Simulation summary

compound; system; functional; remark; C_Q (e²qQ/h) of ¹⁷O [MHz]
amorphous In-Zn oxide (In:Zn = 1:1); "O atom (bonded to 3 In; 2.53 Å from the defect) at an O vacancy (charge +2; the missing O was bonded to 2 In and 2 Zn; nearest metals Zn at 2.1 Å, Zn at 2.2 Å, In at 2.3 Å, In at 2.8 Å and In at 3.3 Å)"; LAK on r2SCAN geometries; "such values missed their lab check; a learned potential made the glass"; 3.78
amorphous multicomponent oxide with In, Ga and Zn cations in a mole ratio of 1:2:1; "O atom (bonded to 2 Ga and 1 Zn; 2.73 Å from the defect) at an O vacancy holding one H (charge -1; as H on metal; the missing O was bonded to 1 In, 1 Ga and 1 Zn; nearest metals Ga at 1.6 Å, Zn at 1.7 Å, In at 2.5 Å, Zn at 3.2 Å and Ga at 3.2 Å)"; HSE06 on r2SCAN geometries; "such values missed their lab check; a learned potential made the glass; metals trap two of the electrons, and in HSE06 such forms are almost never as stable as charge +1; the sign means little, as η is near 1"; -5.14
amorphous InZnO_x (In/Zn = 1/2); O atom (bonded to 1 In and 3 Zn at 1.96 to 2.09 Å), defect-free, quenched sample 7; HSE06 on r2SCAN geometries; "such values missed their lab check; a learned potential made the glass"; -1.78
amorphous multicomponent oxide with In, Ga and Zn cations in a mole ratio of 1:1:2; "O atom (bonded to 2 In and 1 Zn; 3.36 Å from the defect) at an O vacancy holding one H (charge -1; as H on metal; the missing O was bonded to 2 In and 2 Zn; nearest metals Zn at 1.9 Å, In at 2.1 Å, Zn at 2.7 Å, In at 3.0 Å and Ga at 3.2 Å)"; LAK on r2SCAN geometries; "such values missed their lab check; a learned potential made the glass; metals trap two of the electrons, and in HSE06 such forms are almost never as stable as charge +1"; 4.11